Computed values

At the transition-state theory on r2SCAN+rVV10 level, the reaction Ru(tmm)(CO)3 → Ru(tmm)(CO)2* + CO* (Ru(tmm)(CO)3 = tricarbonyl(trimethylenemethane)ruthenium) at a full inhibitor layer of aniline (bound by aniline → C6H6N* + ½ H2; 3.9 per nm²), less one molecule per cell, on Cu(100) (clean surface) (1.01 nm² cell, gas at 10 Pa) (remark: not checked against measurements; from a constrained structure, not a true saddle; the inhibitors move aside, over an unknown barrier; the top may be a constrained point on the way into the layer; with estimated vibrations) shows an Arrhenius activation energy referenced to the adsorbed state at 250 °C of 0.46 eV, a base-10 logarithm of the Arrhenius A factor for reaction from the adsorbed precursor state in s⁻¹ at 250 °C of 12.1, a log10 of the rate constant from the adsorbed state in s⁻¹ at 250 °C of 7.6, a log10 of the reverse rate constant in s⁻¹ at 250 °C of 10.9 and a log10 of the forward rate per site in s⁻¹ at 250 °C, ignoring the reverse reaction of -0.5.
According to RPBE//r2SCAN+rVV10, the reaction Ru(EtCp)2 → C14H17Ru* + H* (by C-H scission; Ru(EtCp)2 = bis(ethylcyclopentadienyl)ruthenium) on bare NiSi(010), in the setting Pnma, whose b is the shortest axis (1.13 nm² cell) (remark: not checked against measurements; the slab has a lower form) has an energy change of reaction from isolated reactants to adsorbed products of 0.98 eV.
According to transition-state theory on ωB97M-V//r2SCAN+rVV10, tricarbonyl(trimethylenemethane)ruthenium adsorbed on a full inhibitor layer of phenol (bound by phenol + OH* → C6H5O* + H2O; 4.1 per nm²) on amorphous SiO2 with 4.1 OH per nm² (1.45 nm² cell, gas at 10 Pa) (remark: not checked against measurements; one patch of a glass that a learned potential made; the slab has a lower form; with estimated vibrations) has a log10 of the equilibrium fractional coverage by the intact molecule at 250 °C, ignoring reactions of -8.3.
According to transition-state theory on rev-vdW-DF2//r2SCAN+rVV10, the reaction C6H6N* + H2 → aniline + H* at a full inhibitor layer of aniline (bound by aniline + OH* → C6H6N* + H2O; 2.7 per nm²) on amorphous MoO3 with an OH density of 4.1 nm⁻², as a model of native Mo oxide (1.46 nm² cell, gas at 10 Pa) (remark: r2SCAN+rVV10 missed its lab check on layers' densities and losses; a structure isn't fully relaxed; one patch of a glass that a learned potential made) has an Arrhenius activation energy for product desorption into the gas phase at 250 °C of 0.60 eV and a 250 °C desorption rate constant of the gaseous product, as log10(k/s⁻¹) of 12.6.
According to optB88-vdW//r2SCAN+rVV10, the reaction Ru(C6H6)(chd·H)* + H2 → RuH(C6H6)* + chd·H2 on amorphous Al2O3 with 7.2 OH per nm² after the reaction O-H* + Ru(C6H6)(chd) → O-Ru(C6H6)(chd·H)* (1.11 nm² cell) (remark: not checked against measurements; a higher saddle may lie on the way; a lower path may exist; one patch of a glass that a learned potential made; the slab has a lower form) has an activation energy from the adsorbed state of 0.69 eV and a ΔE‡ relative to the separated reactants of 0.54 eV.
At the transition-state theory on optB88-vdW//r2SCAN+rVV10 level, the reaction MoO2Cl2 → MoO2Cl* + Cl* at a full inhibitor layer of (dimethylamino)dimethyl(3,3,3-trifluoropropyl)silane (bound by SiMe2(C2H4CF3)(NMe2) → SiC7H15NF3* + ½ H2; 2.0 per nm²) on Mo(110) (clean surface) (1.54 nm² cell, gas at 10 Pa) (remark: not checked against measurements; an upper limit; the inhibitors move aside, over an unknown barrier; with estimated vibrations) shows a lg of the reactive collision probability at the surface at 400 °C of 0.0.
At the transition-state theory on ωB97M-V//r2SCAN+rVV10 level, the reaction HfCl4 → HfCl3* + Cl* at a full inhibitor layer of butanethiol (bound by BuSH + OH* → C4H9S* + H2O; 5.5 per nm²), less one molecule per cell, on hydroxylated w-ZnO(0001) with 5.6 bridging OH nm⁻² (1.44 nm² cell, gas at 10 Pa) (remark: not checked against measurements; from a constrained structure, not a true saddle; in the adsorbed product the ligand only bridges to the surface; other bonds change too; the polar slab has an unscreened field; the top may be a constrained point on the way into the layer; the top of the way in, as none of the reaction's own was located; with estimated vibrations) shows a log₁₀ of the net reaction rate per surface site (s⁻¹) at 150 °C, side reactions ignored of -2.1, a log₁₀ of the net reaction rate per surface site (s⁻¹) at 250 °C, side reactions ignored of -1.9 and a log₁₀ of the net reaction rate per surface site (s⁻¹) at 350 °C, side reactions ignored of -1.8.
According to transition-state theory on optB88-vdW//r2SCAN+rVV10, Mo(CO)6 adsorbed on a full inhibitor layer of octylphosphonic acid (bound by OctPO3H2 → PC8H18O3* + ½ H2; 5.0 per nm²) on clean TiN(100) surface (1.78 nm² cell, gas at 10 Pa) (remark: not checked against measurements; with estimated vibrations) has a log10 of the equilibrium fractional coverage by the intact molecule at 250 °C, ignoring reactions of -7.8.
According to transition-state theory on r2SCAN+rVV10, HfCl4 adsorbed on a full inhibitor layer of pinacolborane (bound by HBpin + H* → BC6H12O2* + H2; 3.3 per nm²) on amorphous HfO2 with 6.7 OH per nm² (1.19 nm² cell) (remark: not checked against measurements; one patch of a glass that a learned potential made; with estimated vibrations) has a log10 k_des (k_des in s⁻¹) for desorption of the intact molecule at 150 °C of 12.6.
At the r2SCAN+rVV10 level, the reaction Mo(C6H6)(C6H6·H)* + H2 → Mo(C6H6·H)(H2)* + C6H6 (with the co-reactant's H-H bond parted) on β-Si3N4(0001) with 6.0 OH and 6.0 NH per nm², carrying the product of O-H* + Mo(C6H6)2 → O-Mo(C6H6)(C6H6·H)* (1.50 nm² cell) (remark: not checked against measurements; a lower path may exist; a structure isn't fully relaxed; its electronic state is in doubt; the saddle may be that of another motion; the slab has a lower form) shows an activation energy from the adsorbed state of 0.91 eV and a ΔE‡ relative to the separated reactants of 0.83 eV.
At the optB88-vdW//r2SCAN+rVV10 level, the reaction C2H5O* → C2H4O + H* at a full inhibitor layer of ethanol (bound by EtOH + OH* → C2H5O* + H2O; 5.7 per nm²) on wurtzite CoO(0001) with 5.7 bridging OH per nm² (a model of native cobalt oxide) (1.40 nm² cell) (remark: r2SCAN+rVV10 missed its lab check on layers' densities and losses; an unconfirmed saddle; the saddle may be that of another motion; this method nearly closes the oxide's gap) shows a barrier height of 1.09 eV.
According to transition-state theory on r2SCAN+rVV10, the reaction MoCl5 → MoCl4(Cl)* + Cl* (in which the surface's Si-Cl bond parts, with what it took from the surface in brackets) on silicon (100) surface, 2×1 dimer reconstruction, with one chlorine atom on each dimer atom (1.18 nm² cell, gas at 10 Pa) (remark: this method missed its lab check on sticking probabilities; the product can fall back, so it assumes a further step that takes 1 s) has a log₁₀ of the net reaction rate per surface site (s⁻¹) at 150 °C, side reactions ignored of -9.6, a log₁₀ of the net reaction rate per surface site (s⁻¹) at 250 °C, side reactions ignored of -10.2, a log₁₀ of the net reaction rate per surface site (s⁻¹) at 350 °C, side reactions ignored of -10.6 and a log₁₀ of the net reaction rate per surface site (s⁻¹) at 450 °C, side reactions ignored of -10.9.
At the rev-vdW-DF2//r2SCAN+rVV10 level, the reaction Ru(CO)3(tmm·H)* + H2 → RuH(CO)3* + tmm·H2 on amorphous WO3 with 4.1 OH per nm² (a model of tungsten's native oxide), carrying the product of O-H* + Ru(tmm)(CO)3 → O-Ru(CO)3(tmm·H)* (1.46 nm² cell) (remark: not checked against measurements; a higher saddle may lie on the way; an approximate top, which may be no true saddle; one patch of a glass that a learned potential made) shows an activation energy from the adsorbed state of 1.27 eV and a ΔE‡ relative to the separated reactants of 1.20 eV.
At the HSE06-D3(BJ)//r2SCAN+rVV10 level, the reaction Mo(PhEt)(PhEt·H)* + H2 → MoH(PhEt)* + PhEt·H2 on amorphous TiO2 with 4.1 OH per nm², carrying the product of O-H* + Mo(PhEt)2 → O-Mo(PhEt)(PhEt·H)* (1.46 nm² cell) (remark: not checked against measurements; one patch of a glass that a learned potential made; other bonds change too; the precursor's own reaction is doubtful) shows an energy change of reaction from isolated reactants to adsorbed products of 0.43 eV, an overall reaction energy, separated reactants to separated products of 1.38 eV and a by-product desorption energy of 0.95 eV.
According to rev-vdW-DF2//r2SCAN+rVV10, the reaction Hf(NMe2)4 → C8H23HfN4* + H* (by C-H scission; Hf(NMe2)4 = tetrakis(dimethylamido)hafnium) at a full inhibitor layer of butanethiol (bound by BuSH → C4H9S* + H*; 2.5 per nm²) on clean TiC(100) surface (1.21 nm² cell) (remark: not checked against measurements; an unconfirmed saddle) has a ΔE‡ relative to the separated reactants of 0.29 eV, an activation energy from the adsorbed state of 1.11 eV and a shift of the transition-state energy by the inhibitor, inhibited less uninhibited surface, each at its best site of 1.51 eV.
According to r2SCAN+rVV10, tetrakis(tert-butoxo)hafnium adsorbed on OH/4H-SiC(0001) (one OH on every first-layer Si) (1.80 nm² cell) (remark: not checked against measurements; on the hexagonally stacked one of this polytype's two terraces) has a molecular adsorption energy (negative if bound) of -0.88 eV.